Computed values

formula & space group & system & theory & remark & result \\
\hline
bare Si(100), with buckled dimers (p(2×2)) & - & surface Si atom (bonded to 3 Si, and to O of the adsorbate; 0.4 Å below the adsorbate-free surface's top heavy atom) beside reacted Mo(CO)6 (split into C5MoO5 (on Si) and CO (on Si)), coverage 0.85 per nm² & PBEsol ΔSCF on r2SCAN+rVV10 geometries & its lab check passed, but had no case like this; other products may be lower & Si 2p3/2 core ionization energy (relative to the vacuum level of the surface with no adsorbate, calibrated using one experimental peak) 105.24 eV; Si 2p3/2 CLS relative to the substrate component 0.90 eV \\
aqueous Ga–As oxidation reaction between H$_{2}$O$_{2}$ and the Ga(OH)$_{2}$(H$_{2}$O)–AsH$_{2}$ molecular cluster model of GaAs & - & microsolvated by 3 additional H2O, etchant at 1 M, multistep oxidative route, not the lowest identified & LC-ωPBE-D3(BJ)/SMD//B3LYP-D4 & this method missed its lab check; the metal has fewer neighbors than in many solids, so may react far more easily than its film; the metal may hold too few waters; ωB97M-V's barriers on metals are below measured ones & maximum Gibbs energy rise from the reactants or any minimum to a later transition state at 25 °C 135.1 kJ/mol \\
CH4 adsorbed on Si-terminated ZrSi2(021) (axes c < a < b) & - & - & rev-vdW-DF2 & this method missed its lab check on binding energies & ΔG of adsorption at 200 °C and a pressure of 10 Pa, harmonic adsorbate model 0.66 eV; ΔG of adsorption at 300 °C and a pressure of 10 Pa, harmonic adsorbate model 0.80 eV; ΔG of adsorption at 400 °C and a pressure of 10 Pa, harmonic adsorbate model 0.95 eV \\
non-crystalline Ga-Zn oxide of metal composition Ga:Zn = 1:5 & - & Zn atom (bonded to 4 O; 3.39 Å from the defect) at interstitial H (charge -1; as a hydroxyl; nearest metals Zn at 2.5 Å, Zn at 2.5 Å, Zn at 2.6 Å, Zn at 2.6 Å and Zn at 3.1 Å) & r2SCAN & not checked against measurements; a learned potential made the glass; metals trap two of the electrons, and in HSE06 such forms are almost never as stable as charge +1; includes a lasting rearrangement of the glass; without the cell's charged background, about 0.2 eV higher per unit of positive charge; with the core hole its sign may differ & initial-state Zn 1s core-level shift (CLS) from the mean Zn binding energy in the defect-free film 0.17 eV; initial-state ΔBE(Zn 1s) vs. the same atom without the defect 0.15 eV \\
GeSi3 & P-4m2 & Na on Si's site, an ordered alloy, on the 2g site with 2 Si + 2 Ge neighbours at a mean 2.38 Å, with the pure elements as reservoirs & rev-vdW-DF2 with HSE06 band edges & not converged with the cell's size; not checked against measurements & energy of defect formation with the Fermi level at the gap centre 3.19 eV; defect charge state q (E$_{F}$ at midgap) 0.00 e \\
the gas-phase dissociative ionization e⁻ + Ru(EtCp)Me(CO) → RuMe(CO)⁺ + EtCp + 2 e⁻ & - & - & r2SCAN-D4//ωB97X-D3(BJ) & not checked against measurements & minimum energy thermochemically required for the reaction at 0 K 11.20 eV \\
bare W(110) & - & reaction [C4H10O3P]H* + Hf(MeCp)2Me(OMe) → [C4H10O3P]Hf(MeCp)2(OMe)* + CH4 (Hf(MeCp)2Me(OMe) = methoxo(methyl)bis(methylcyclopentadienyl)hafnium) at a full inhibitor layer of butylphosphonic acid (bound by BuPO3H2 → PC4H10O3* + ½ H2; 5.4 per nm²), 1.48 nm² cell, gas at 10 Pa & transition-state theory on r2SCAN+rVV10 & not checked against measurements; from a constrained structure, not a true saddle; the final products' energy is unknown; with estimated vibrations & log10 of net reaction events per site per second at 150 °C, disregarding competing reactions -57.6; log10 of net reaction events per site per second at 250 °C, disregarding competing reactions -47.6; log10 of net reaction events per site per second at 350 °C, disregarding competing reactions -40.8 \\
polar orthorhombic (Pca21) HfO$_{2}$ with Sr on 3.12% of the cation sites and compensating vacancies on 1.56% of the O sites & - & epitaxially strained to the (001) plane of the polar phase at -2% biaxial strain, in its own lowest-energy orientation, single Hf$_{31}$SrO$_{63}$ SQS & r2SCAN+rVV10 & not checked against measurements & shortest cell edge in the pseudocubic setting 4.922 Å; intermediate pseudocubic lattice parameter 5.138 Å; max(a$_{pc}$, b$_{pc}$, c$_{pc}$) 5.263 Å \\
gaseous GeF2Br⁺ & - & cation of: bromodifluorogermyl radical & ωB97M-V//ωB97X-D3(BJ) & - & spin multiplicity of the ground state 1 \\
amorphous In-Ga-Zn oxide (In:Ga:Zn = 1:1:4) & - & In atom (bonded to 5 O; 2.87 Å from the defect) at an O vacancy holding one H (charge +1; as H on metal; the missing O was bonded to 4 Zn; nearest metals Zn at 2.1 Å, Zn at 2.3 Å, Zn at 2.4 Å, Zn at 2.6 Å and Zn at 3.3 Å) & r2SCAN & such values missed their lab check, which had only other elements; a learned potential made the glass; includes a lasting rearrangement of the glass & ¹¹⁵In quadrupolar coupling constant C_Q -212 MHz; asymmetry η$_{Q}$ of the quadrupole coupling tensor 0.24 \\
Ge(110), with one H on each top Ge atom & - & etch step (*Ge)(*GeH)2GeH + HF(g) + NH3(g) → (*Ge)(*GeH)2GeF + H2(g) + NH3(g) (HF replacing H, with NH3 as the proton's relay), 1.36 nm² cell & rev-vdW-DF2//r2SCAN+rVV10 & not checked against measurements & pre-reaction coadsorption energy of the two molecules (negative values indicate binding) -0.88 eV; energy of the separated products relative to the separated reactants -0.45 eV; reaction energy before product desorption (relative to isolated reactants) -0.78 eV; combined desorption energy of the two volatile products 0.33 eV \\
free pair of neutral potassium and calcium atoms & - & lowest electronic state found, unrestricted calculation & scalar-relativistic r2SCAN & spin-contaminated, so the true ground state's may differ & excess of α over β electrons at an interatomic distance of 0.45 Å 1 \\
Si$_{0.5}$Ge$_{0.5}$(100)-2×1 with 1 ML of H (one on every dimer atom) & - & F atom (in F4S, which has no bond to the surface; bonded to S; F-S 1.69 Å; one of 2 alike) of reacted SF6 (split into F4S (with no bond to the surface) and 2 × F (on Si)), θ = 0.82 nm⁻² & r2SCAN ΔSCF on r2SCAN+rVV10 geometries & not checked against measurements; one random arrangement of the alloy; other products may be lower; less sure, as electrons probably drifted into a level that the hole pulls down & F 1s core-level shift (CLS) from the line of F bound to S in gas-phase SF$_{6}$ -4.27 eV; final-state contribution to the F 1s core-level shift relative to F bonded to S in gas-phase SF$_{6}$ -2.51 eV \\
amorphous oxide with a metal composition of In:Ga:Zn = 4:2:3 & - & In atom (bonded to 5 O at 2.08 to 2.21 Å), defect-free quenched configuration #5 & r2SCAN & such values missed their lab check, which had only other elements; a learned potential made the glass & ¹¹⁵In quadrupolar coupling constant C_Q -204 MHz; asymmetry η$_{Q}$ of the quadrupole coupling tensor 0.76 \\
reaction Cu(hfac)(cod)* + H* → Cu(cod)* + Hhfac* on Al-terminated θ-CuAl2(001) & - & Hhfac: hexafluoroacetylacetone (enol), cod: 1,5-cyclooctadiene, hfac: hexafluoroacetylacetonate & harmonic transition-state theory on r2SCAN+rVV10//rev-vdW-DF2 & the same calculation in rev-vdW-DF2 missed its lab check on barriers; a bond is so stretched that an adsorbate may be little more than its pieces; the barrier may be far too high, as the path may not begin at the reactant's lowest pose; only an estimate, as no saddle converged & common logarithm of the rate constant of the forward reaction in s⁻¹ per site, at 200 °C and unit coverages 7.1; common logarithm of the rate constant of the forward reaction in s⁻¹ per site, at 300 °C and unit coverages 8.0; common logarithm of the rate constant of the forward reaction in s⁻¹ per site, at 400 °C and unit coverages 8.7 \\
amorphous SiOₓ with x = 1.75 (modelled as Si40O70) & - & one Ar atom, at one cell's bottleneck, in a ring of 7 Si and 7 O atoms, centred 1.96 Å from the nearest atom of the undisturbed glass, closest contact Ar to O 2.60 Å & PBE0-D3(BJ) on r2SCAN+rVV10 geometries & not checked against measurements; the glass is a bond-switching model & bottleneck energy of the easiest permeation path through the glass, relative to the permeant in vacuum 1.28 eV; diffusion activation energy E$_{D}$ (maximum along the most favourable pathway through the glass, measured from the most stable site) 1.54 eV \\